Calculated properties

Compound & Space group & System & Functional & Remark & Substitution energy E_sub [eV] \\
\hline
orthorhombic ordered Ge0.75Si0.25 & Pmn21 & Si-site Ga, 1 in every 8 substituted & DFT-PBEsol & - & 0.11 \\
trigonal ordered Ga0.5Al0.5N & P3m1 & Al-site Ge (site 2 of 3), 1 in every 12 substituted & TPSS & doubtful: it includes the strain energy of another functional's geometry & 4.34 \\
hexagonal Na3P & P63/mmc & Te substituting for P, 1 in 6 & DFT-r2SCAN & doubtful & -0.45 \\
trigonal Co2NiSi6 & P-3m1 & Ni-site Zn, 1 in every 4 substituted & DFT-PBE & doubtful: it includes the strain energy of another functional's geometry & 2.69 \\
Mo3Si & Fm-3m & Al substituting for Si, 1 in 8 & DFT-r2SCAN & - & 0.11 \\
tellurium(I) iodide & - & I-site Cl (2-fold site) in a sheet, 1 in every 16 substituted & PBE+D3(BJ) & - & -0.17 \\
orthorhombic ordered Sn0.5Ge0.5O2 & Cmmm & Sn-site In, 1 in every 4 substituted & DFT (LDA) & doubtful: it includes the strain energy of another functional's geometry & 2.12 \\
rock-salt hafnium(III) nitride & - & N-site O, 1 in every 16 substituted & RPBE & doubtful: it includes the strain energy of another functional's geometry & -0.96 \\
orthorhombic KLaTa2O6 & Cmmm & O-site N (site 1 of 3), 1 in every 18 substituted & SevenNet-l3i5 (machine-learned potential) & - & 2.25 \\
BAlP2 & P3m1 & Mg substituting for Al, 1 in 9 & MACE-MPA-0+D3(BJ) (machine-learned potential) & - & 0.65 \\
orthorhombic Ba7Ga4As9 & Pmmn & As-site Ge (site 5 of 5), 1 in every 18 substituted & DFT-PBE & doubtful: it includes the strain energy of another functional's geometry & 1.47 \\
trigonal PtNi2CuAl6 & P3m1 & Al-site Cd (next to 6 Ni), 1 in every 18 substituted & PET-MAD-S 1.6 (machine-learned potential) & - & 1.54 \\
trigonal SnSi2CGe2 & P3m1 & Ge-site As (3-fold site), at a (0001) biaxial strain of -2% (ordered structure's axes), site fraction 1/8 & MACE-MPA-0 (machine-learned potential) & - & -0.22 \\
monoclinic GaB5As6 & Cm & As-site Se (site 5 of 6), 1 in every 18 substituted & DFT-PBE & - & 1.48 \\
trigonal ordered CdS0.5Te0.5 & P3m1 & Cd-site Mn (next to 3 S and 1 Te), at a (0001) biaxial strain of +3% (ordered structure's axes), site fraction 1/18 & MACE-MPA-0 (machine-learned potential) & - & 0.42 \\
α-LiAlO2 & R-3m & Ge substituting for Al, under +1% of biaxial strain in the (0001) plane ({111} on the underlying cubic axes), 1 in 13 & MACE-MPA-0 (machine-learned potential) & - & 4.72 \\
trigonal ordered CdSe0.5Te0.5 & P3m1 & Se-site Sb, 1 in every 9 substituted & DFT-r2SCAN & - & 2.18 \\
cubic copper diselenide & Pa-3 & Cu-site Fe, 1 in every 8 substituted & PET-OMat-S (machine-learned potential) & - & -0.70 \\
SnPtS2Se2 & Pm & Bi substituting for Se (next to 1 Pt and 2 Sn), 1 in 8 & r2SCAN+D3(BJ) & - & 1.47 \\
ε-indium(II) selenide & - & Se-site P (site 2 of 2), 1 in every 16 substituted & PBE+D3(BJ) & - & 1.53 \\
Pb3ZrTi2O9 & P4mm & F substituting for O (site 6 of 6), 1 in 18 & DFT-PBE & - & -0.12 \\
tetragonal B2S2Te & I41md & B-site Sn, 1 in every 12 substituted & PET-OMat-S (machine-learned potential) & - & 0.95 \\
tantalum disulphide & - & S-site P in a sheet, 1 in every 24 substituted & DFT-PBEsol & - & 1.54 \\
ζ′-Au5Sn & - & Sn-site Cd, 1 in every 4 substituted & DFT-PBE & doubtful: it includes the strain energy of another functional's geometry & -0.11 \\